Calculated properties

crystal, symmetry, functional, resistivity at 300 K [μΩ cm]
Nb2Se2S, P21/m, PBEsol, 237.6